Calculated properties

[CCSD(T)//ωB97X-D3(BJ)] gas-phase ion-pair formation e⁻ + BMe2(tBu) → BMe2⁺ + tBu⁻ + e⁻ (remark: not checked against measurements): thermochemical threshold energy at 0 K = 10.12 eV
[CCSD(T)//ωB97X-D3(BJ)] gas-phase dissociative ionization e⁻ + ZrF(NMe2) → ZrF + NMe2⁺ (rearranged) + 2 e⁻ (remark: not checked against measurements; a ground state's spin is unsure): thermochemical threshold energy at 0 K = 9.47 eV